Computed values

| Compound | Symmetry | System | Method | Remark | Result |
|---|---|---|---|---|---|
| tetragonal Nb5Mo | P4/mmm | +1.8% shear, axes [001] and [110] | DFT (r2SCAN) | - | mean density of states in a window of roughly ±0.2 eV centred on EF 1.143 states/eV per atom; strain energy per atom 0.164 meV per atom; shearing stress (τ) 0.328 GPa |
| trigonal PtCu2 | P-3m1 | - | DFT-PBEsol | - | mean density of states in a window of roughly ±0.2 eV centred on EF 0.358 states/eV per atom; mean magnitude of the group velocity on the Fermi surface 8.250 10⁵ m/s |
| cubic zinc(II) selenide | Fm-3m | - | DFT-PBEsol | - | mean density of states in a window of roughly ±0.2 eV centred on EF 0.341 states/eV per atom; mean magnitude of the group velocity on the Fermi surface 5.051 10⁵ m/s |
| orthorhombic Ti5C2N3 | Immm | - | optB86b-vdW | - | mean density of states in a window of roughly ±0.2 eV centred on EF 0.364 states/eV per atom |
| InSnAs | I4mm | - | hybrid DFT (HSE06) | - | mean density of states in a window of roughly ±0.2 eV centred on EF 0.400 states/eV per atom; mean magnitude of the group velocity on the Fermi surface 11.55 10⁵ m/s |
| tetragonal ScPdNS | P4/mmm | - | DFT (r2SCAN) | - | mean density of states in a window of roughly ±0.2 eV centred on EF 0.249 states/eV per atom; mean magnitude of the group velocity on the Fermi surface 8.750 10⁵ m/s |
| Pu4BiPb3 | Pm-3m | - | PBEsol+SOC | not the ground state | mean density of states in a window of roughly ±0.2 eV centred on EF 4.072 states/eV per atom; maximum local spin moment 4.649 Bohr magnetons; largest magnitude of the atomic orbital moment μL 3.197 Bohr magnetons |
| tetragonal Co4Ga3Sn | P4/mmm | - | MS0 | - | mean density of states in a window of roughly ±0.2 eV centred on EF 0.416 states/eV per atom |
| trigonal V2CrRuN4 | P3m1 | ε_[1-100] = -2.4%, uniaxial | DFT-PBEsol | - | mean density of states in a window of roughly ±0.2 eV centred on EF 0.588 states/eV per atom; strain energy per atom 8.146 meV per atom; σ_uniaxial (tensile > 0) -12.80 GPa |
| monoclinic Mn3FePt4 | P2/m | - | DFT-PBEsol | - | mean density of states in a window of roughly ±0.2 eV centred on EF 0.920 states/eV per atom; spin polarization near the Fermi level -4.17 %; maximum local spin moment 3.631 Bohr magnetons |
| CuSnO3 | R-3 | - | DFT-PBEsol | - | mean density of states in a window of roughly ±0.2 eV centred on EF 0.542 states/eV per atom; spin polarization near the Fermi level -99.67 %; maximum local spin moment 0.614 Bohr magnetons |
| rhombohedral CaSc2FeSe6 | R-3 | - | WC | - | mean density of states in a window of roughly ±0.2 eV centred on EF 0.694 states/eV per atom; spin polarization near the Fermi level 21.27 %; maximum local spin moment 2.951 Bohr magnetons |
| orthorhombic VW2Si6 | Immm | ε_[100] = -0.8%, uniaxial | DFT (r2SCAN) | - | mean density of states in a window of roughly ±0.2 eV centred on EF 0.288 states/eV per atom; strain energy per atom 0.734 meV per atom; σ_uniaxial (tensile > 0) -2.238 GPa |
| tetragonal SrNbPO2 | P4/mmm | - | DFT (LDA) | - | mean density of states in a window of roughly ±0.2 eV centred on EF 0.126 states/eV per atom |
| Ni5GaAs | P4/mmm | - | DFT-PBEsol | - | mean density of states in a window of roughly ±0.2 eV centred on EF 0.216 states/eV per atom |
| orthorhombic PtAg3Cu4 | Pmm2 | +1.5% equibiaxial strain in (100) | DFT (r2SCAN) | - | mean density of states in a window of roughly ±0.2 eV centred on EF 0.230 states/eV per atom; strain energy per atom 2.173 meV per atom; mean in-plane stress σ∥ (positive = tensile) 1.641 GPa |
| rhombohedral InGa2BSb4 | R3m | 2 GPa | hybrid DFT (HSE06) | - | mean density of states in a window of roughly ±0.2 eV centred on EF 0.034 states/eV per atom |
| trigonal Y2AsSb | P3m1 | - | DFT (r2SCAN) | - | mean density of states in a window of roughly ±0.2 eV centred on EF 0.136 states/eV per atom |
| orthorhombic Zr2PdAuGa4 | Amm2 | - | DFT-PBEsol | - | mean density of states in a window of roughly ±0.2 eV centred on EF 0.496 states/eV per atom |
| La5As4Bi | I4/mmm | -3% uniaxial strain along [110], other dimensions held | DFT-PBEsol | - | mean density of states in a window of roughly ±0.2 eV centred on EF 0.117 states/eV per atom; strain energy per atom 15.35 meV per atom; σ_uniaxial (tensile > 0) -5.749 GPa |
| hexagonal Y3AuZn2Al3 | P-62m | - | LAK | - | mean density of states in a window of roughly ±0.2 eV centred on EF 0.410 states/eV per atom |
| tetragonal Hf2Ir3CuSi4 | P-4m2 | - | DFT-PBEsol | - | mean density of states in a window of roughly ±0.2 eV centred on EF 0.575 states/eV per atom; modulus of rigidity (Hill average) 43.48 GPa; Hill-averaged Young's modulus 121.8 GPa; C11 225.9 GPa; C12 176.0 GPa; C13 196.7 GPa |
| tetragonal SrCuO2 | - | 2 GPa | HSE12s+SOC | - | mean density of states in a window of roughly ±0.2 eV centred on EF 0.139 states/eV per atom |
| monoclinic Fe5Ga | C2/m | FM ordering | hybrid DFT (HSE06) | - | mean density of states in a window of roughly ±0.2 eV centred on EF 0.350 states/eV per atom; spin polarization near the Fermi level -38.81 %; maximum local spin moment 3.001 Bohr magnetons |